First-principles data

| Crystal | Space group | Theory | Result |
|---|---|---|---|
| BaY2Mg3 | P4/mmm, tetragonal | r2SCAN | shear modulus 17.3 GPa; Young's modulus 43.4 GPa; Poisson ratio 0.26; density 3.39 g/cm³; hydrostatic bulk modulus 29.8 GPa; universal anisotropy index 2.5 |
| ZnMn3O10 | P-1, triclinic | HSE06 | calculated least direct gap 3.69 eV |
| Cu2GaSbS4 | Pmn21, orthorhombic | r2SCAN | mean electron effective mass 0.57 electron masses |
| C4H4N4O2 | P21/c, monoclinic | r2SCAN+rVV10 | nearest neighbours (H–N) 1.01 Å; nearest neighbours (C–H) 1.08 Å; nearest neighbours (O–N) 1.23 Å; nearest neighbours (C–N) 1.32 Å; nearest neighbours (C–C) 1.39 Å |
| Cu2Ru3O8 | C2/m | r2SCAN+U | nearest neighbours (Ru–O) 1.92 Å; nearest neighbours (Cu–O) 1.96 Å |
| Cs3Sr2PaS6 | C2/m, monoclinic | r2SCAN+rVV10 | distance to the next valence band 0.03 eV |
| La2Rh5Zn2Bi | P4/mbm, tetragonal | r2SCAN | resistivity times mean free path along worst axis 30.3 ×10⁻¹⁶ Ω m² |
| Ru(NH3)4(HSO3)2 | P21/c, monoclinic | r2SCAN+rVV10 | field gradient Vzz (Ru) -1.65 ×10²¹ V/m²; field gradient's asymmetry (Ru) 0.58; quadrupole coupling size (Ru) 18.4 MHz; highest NQR line (Ru) 5.20 MHz; field gradient Vzz (S) -15.7 ×10²¹ V/m²; field gradient's asymmetry (S) 0.45 |